Task: estimate the HSE06+D3(BJ) result for an N vacancy near the interface of h-BN on monolayer WSe2 (1.9 Å into the h-BN from interface 1, at a site bonded to 3 B) (remark: one site in one model; this method missed its lab check).
Answer: isotropic part of the 11B hyperfine tensor at the atom with the largest spin, charge state 0 261.9 MHz